DFT results

With LDA (SIESTA, on a learned potential's structure, basis: double-ζ polarised, mesh ang: 28, reach ang: 12, transmission mesh ang: 130), we obtain for a Σ13(134) grain boundary in Mo with vacancies at both the loose site and the tight site a GB resistance-area product (RA) of 0.725 fΩ m².

Calculations on O on the Os(0001)-supported Ir monolayer with an interlayer of Pt with HSE06 (VASP, free layers: 2, layers: 4) yield an adsorption energy of oxygen at a coverage of 1/4 ML of -2.25 eV and a ΔWF at 1/4 ML coverage of 0.24 eV.

With r²SCAN, we obtain for a (21-30) grain boundary in Ru with interstitial S at site 1 a mean segregation energy ΔE_seg per point defect of -2.77 eV, a grain boundary energy of 0.42 J m-2, an excess volume per unit area of 0.578 Å and a GB resistance-area product (RA) of 0.871 fΩ m².

With r²SCAN, we obtain for a (10-15) grain boundary in Ru with C in hole 1 and C in hole 3 and O for its tight atom a mean segregation energy ΔE_seg per point defect of -1.52 eV, a grain boundary energy of -0.28 J m-2 and an excess volume per unit area of 0.723 Å.

Calculations on a Σ = 5 (310) boundary in copper containing sulfur in interstitial void 1 with r²SCAN (our DFT code, on a learned potential's structure, mesh ang: 32) yield a mean segregation energy ΔE_seg per point defect of -0.73 eV.

With r²SCAN (our DFT code, on a learned potential's structure, coarse mesh), we obtain for the Mo Σ13(510) GB with interstitial C at site 1 a mean segregation energy ΔE_seg per point defect of -2.26 eV and a grain boundary energy of 0.53 J m-2.

Calculations on the Si²⁺–O–Si⁴⁺ migration pathway for P across bridge #32 (157° angle at O) at the model A Si(110)–SiO₂ interface with HSE06 (VASP, on relaxed structures, arrangements: 3, test path: True) yield a migration barrier Em of 1.20 eV.

With r²SCAN (our DFT code, four layers), we obtain for oxygen on a monolayer of Pt on Ag on Au(111) an adsorption energy of oxygen at a coverage of 1/4 ML of -1.72 eV and an adsorption energy of oxygen on increasing the coverage from 1/4 to 1/2 ML of -0.99 eV.